| Crystal | Space group | System | Method | E_form [eV atom⁻¹] | experiment |
|---|---|---|---|---|---|
| LiZr2S3 | P63/mmc | - | r2SCAN meta-GGA | -1.74 | - |
| NiSc2Se5 | P-6m2 | - | r2SCAN+rVV10 | -1.22 | - |
| FeIr2Zn | Fm-3m | - | r2SCAN meta-GGA | -0.24 | - |
| Mg2Fe2O5 | P-3m1 | - | r2SCAN meta-GGA | -2.19 | - |
| Sr2InF7 | P21/c | - | r2SCAN meta-GGA | -3.70 | - |
| Ni2MoS5 | Pm | - | r2SCAN+rVV10 | -0.52 | - |
| InSnSiN3 | Cc | - | r2SCAN+rVV10 | -0.36 | - |
| KWN2 | I-42d | - | r2SCAN meta-GGA | -0.53 | - |
| NbVMn6 | Pm | - | r2SCAN meta-GGA | 0.10 | - |
| CuAl2SbO6 | P1 | - | r2SCAN+rVV10 | -2.29 | - |
| TaFe3 | Cmcm | spin-paired calculation | r2SCAN meta-GGA | 0.48 | - |
| marcasite-type osmium diphosphide | - | - | r2SCAN+rVV10 | -0.61 | formation enthalpy -31.5 kcal/mol (298 K) |
| Zr2CrGe2 | P4/mbm | - | r2SCAN meta-GGA | -0.62 | - |
| SiSb | P63/mmc | spin-paired calculation | r2SCAN meta-GGA | 0.11 | - |
| AgBiRuO4 | P-1 | - | r2SCAN+rVV10 | -0.99 | - |
| Mg2HgO3 | Pmmn | - | r2SCAN+rVV10 | -2.04 | - |
| Sc3WN5 | P-1 | - | r2SCAN meta-GGA | -1.55 | - |
| YZrAsS5 | P63mc | - | r2SCAN+rVV10 | -1.37 | - |
| W3B | R-3c | - | r2SCAN meta-GGA | 0.11 | - |
| Ca3ScAlSb4 | P-4m2 | - | r2SCAN meta-GGA | -0.73 | - |
| Au2WSiTe5 | R3m | - | r2SCAN+rVV10 | -0.06 | - |
| K2ReCl2F4 | P21/m | - | r2SCAN meta-GGA | -2.34 | - |
| lithium iron fluorosulfate | C2/c | - | r2SCANh | -1.97 | - |
| Ni4Pd11ZnSe2 | Pmmm | - | r2SCAN meta-GGA | -0.07 | - |